Calculated properties

HSE06 ΔSCF on r²SCAN geometries run on amorphous In-Zn oxide (In:Zn = 1:2), O atom (neighbours Zn at 2.01 Å (which has 4 O), Zn at 2.04 Å (5 O), In at 2.16 Å (6 O), In at 2.17 Å (5 O)), defect-free, quenched sample 6 (remark: not checked against measurements; a learned potential made the glass) finished: O 1s chemical shift in binding energy, referenced to the average of all O sites in the defect-free film = -0.22 eV
PBEsol ΔSCF on HSE06 geometries run on monoclinic HfO2(001) film on an amorphous SiO2 substrate, O atom (bonded to 4 Hf at 1.95 to 2.36 Å; 3.0 Å from the defect's centre; 2.7 Å into the monoclinic HfO2 from the interface) at an O vacancy (charge +2; 3.5 Å into the monoclinic HfO2 from the interface) in a stack (remark: atoms' shifts narrowly missed their lab check; one small model of the interface; atoms move off their sites; the defect has rebonded away from its first site) finished: O 1s CLS vs. the same atom with the defect absent = 1.22 eV, initial-state contribution to the O 1s core-level shift relative to the same atom without the defect = 1.23 eV, O 1s chemical shift due to final-state effects, relative to the same atom in the defect-free system = -0.01 eV
r²SCAN ΔSCF run on amorphous oxide with a metal composition of In:Ga:Zn = 2:3:1, O atom (neighbours Ga at 1.84 Å (which has 4 O), In at 2.17 Å (5 O), In at 2.44 Å (6 O), In at 2.49 Å (5 O); 2.49 Å from the defect) at an O vacancy with one H 2.1 Å away (charge -1; as H on metal; the missing O was bonded to 1 In and 2 Ga; the metals nearest to the vacant site are Ga at 1.6 Å, Ga at 1.6 Å, In at 2.3 Å, Ga at 3.5 Å and Ga at 3.8 Å) (remark: not checked against measurements; a learned potential made the glass; metals trap two of the electrons, and in HSE06 such forms are almost never as stable as charge +1; without the cell's charged background, about 0.2 eV higher per unit of positive charge) finished: O 1s chemical shift in binding energy, referenced to the average of all O sites in the defect-free film = -0.34 eV
r²SCAN ΔSCF on HSE06 geometries run on Al2O3 on the Ga-terminated GaAs(001) surface, O atom (bonded to 1 Al at 1.81 Å and 2 Ga at 1.91 Å; 1.9 Å from the defect's centre; 0.3 Å into the amorphous Al2O3 from the interface) at a Ga dangling bond (backed by two As and one O) (charge 0; spin moment 1 μB; 0.5 Å into the GaAs from the interface) in a stack (remark: atoms' shifts narrowly missed their lab check; one small model of the interface; the mean of any spin-split line) finished: core-level shift (CLS) of O 1s from its mean binding energy inside the pristine (defect-free) amorphous Al2O3 = -1.26 eV
r²SCAN ΔSCF on HSE06 geometries run on amorphous In2O3 with an amorphous HfO2 overlayer, O atom (bonded to 1 H at 0.98 Å and 3 In at 2.19 to 2.28 Å; bonded to the added H; 3.1 Å into the amorphous In2O3 from the interface) at an In vacancy with added 3 H (charge +6; 3.0 Å into the amorphous In2O3 from the interface) in a stack (remark: atoms' shifts narrowly missed their lab check; one small model of the interface; includes a wider rearrangement of the stack; an unsure alignment) finished: O 1s CLS vs. the same atom with the defect absent = 2.67 eV
r²SCAN ΔSCF on r²SCAN+rVV10 geometries run on half-monolayer (2×1) phase of O in triply coordinated sites on Mo(110), O atom (in C4H10O3P; bonded to P, and to Mo of the surface; accepting an H bond from O) of reacted BuPO3H2 (split into C4H10O3P (on Mo) and H (on O)), θ = 0.55 nm⁻² (remark: not checked against measurements; other products may be lower) finished: core-level O 1s binding-energy shift (relative to O bonded to P in gaseous BuPO3H2, after adding the adsorbate-free surface's work function) = -0.09 eV, initial-state part of the O 1s shift (relative to O bonded to P in gaseous BuPO3H2, after adding the adsorbate-free surface's work function) = 2.57 eV, final-state (screening) part of the O 1s shift (relative to O bonded to P in gaseous BuPO3H2, after adding the adsorbate-free surface's work function) = -2.66 eV
LAK ΔSCF on r²SCAN geometries run on amorphous In-Zn oxide (In:Zn = 5:1), O atom (neighbours In at 2.12 Å (which has 5 O), In at 2.19 Å (4 O), In at 2.33 Å (5 O), Zn at 2.37 Å (4 O); 2.43 Å from the defect) at an O vacancy (charge +2; the missing O was bonded to 3 In; nearest metals In at 2.3 Å, In at 2.5 Å, In at 2.8 Å, In at 3.2 Å and In at 3.2 Å) (remark: not checked against measurements; a learned potential made the glass; without the cell's charged background, about 0.2 eV higher per unit of positive charge) finished: O 1s chemical shift in binding energy, referenced to the average of all O sites in the defect-free film = 1.10 eV
HSE06 ΔSCF on r²SCAN geometries run on melt-quenched amorphous InGaZnO4 (quench rate 3 K/ps), O atom (neighbours Zn at 1.97 Å (which has 4 O), In at 2.15 Å (5 O), In at 2.18 Å (3 O), Zn at 2.27 Å (5 O); 3.51 Å from the defect) at an O vacancy holding one H (charge -1; as H on metal; the missing O was bonded to 1 In, 1 Ga and 1 Zn; nearest metals Ga at 1.6 Å, In at 1.9 Å, Zn at 1.9 Å, Ga at 3.2 Å and In at 3.5 Å) (remark: not checked against measurements; a learned potential made the glass; metals trap two of the electrons, and in HSE06 such forms are almost never as stable as charge +1; includes a lasting rearrangement of the glass; without the cell's charged background, about 0.2 eV higher per unit of positive charge) finished: O 1s chemical shift in binding energy, referenced to the average of all O sites in the defect-free film = -0.54 eV